DFT results

amorphous GaZnO_x (Ga/Zn = 1/5), Zn atom (bonded to 4 O; 2.85 Å from the defect) at an O vacancy holding one H (charge +1; as H on metal; the missing O was bonded to 1 Ga and 3 Zn; nearest metals Zn at 1.9 Å, Ga at 2.0 Å, Zn at 2.0 Å, Zn at 2.4 Å and Zn at 3.1 Å) by LAK on r2SCAN geometries (remark: such values missed their lab check; a learned potential made the glass) => ⁶⁷Zn NQCC (C_Q) -28.1 MHz
O-covered (5.1 per nm²) rearranged C54-TiSi<sub>2</sub>(001), starting from the bare surface, removal of one surface atom as TiO2(g), surface area of 1.57 nm² per cell by RPBE//r2SCAN+rVV10 (remark: not checked against measurements; a rebuilt layer, which a real surface needn't reach; an upper bound) => lowest removal energy found among the sites, with any ligands supplied by the surface 5.50 eV
β-Ga<sub>2</sub>O<sub>3</sub> (010) surface without adsorbates, surface Ga atom (bonded to 3 O, and to As of the adsorbate; level with the adsorbate-free surface's top heavy atom; one of 2 alike) beside reacted AsH3 (split into AsH2 (on Ga) and H (on O)), θ = 0.73 nm⁻² by HSE06 ΔSCF on r2SCAN+rVV10 geometries (remark: its lab check passed, but had no case like this; the surface is metastable, as it has a lower form; other products may be lower) => ΔE<sub>B</sub>(Ga 2p3/2) relative to the substrate line -0.29 eV
bare wurtzite ZnO(10-10), ordered monolayer of the thiol C6H5F9S (R-SH → RS* + H*, R = 1H,1H,2H,2H-perfluorohexyl, H* on a surface anion) by rev-vdW-DF2 (remark: not checked against measurements; a small difference, which magnifies errors) => energy change per molecule added on taking the packing density from 1.99 to 2.39 per nm² (negative if energy is released) -1.9 eV, energy change per molecule added on taking the packing density from 2.39 to 2.98 per nm² (negative if energy is released) -2.1 eV